Computed values

[GGA-PBEsol] Zr4FeCo intermetallic in No. 97: volume = 17.9 Å^3/atom
[PET-MAD-S 1.6 (machine-learned potential)] TiWRu6Al4 in Pmmm, 1 + 1 superlattice: volume = 13.8 Å^3/atom
[PET-OMAD-S (machine-learned potential)] zirconium tantalum carbide (ZrTaC2) in No. 166, 1 + 1 superlattice: volume = 11.7 Å^3/atom
[GGA-PBEsol] FePd2Cu intermetallic in No. 123: volume = 13.1 Å^3/atom
[r²SCAN] CsRbCu2SSe in No. 38, 1 + 1 superlattice: volume = 33.7 Å^3/atom
[PET-OMAD-S (machine-learned potential)] Re2AlGaSi2 in P4mm, 1 + 1 superlattice: volume = 13.5 Å^3/atom
[GGA-PBEsol] Pd3Pt3Cu4 intermetallic in No. 13, 2 + 2 superlattice: volume = 13.6 Å^3/atom
[r²SCAN] SrLiP in P-6m2: volume = 22.5 Å^3/atom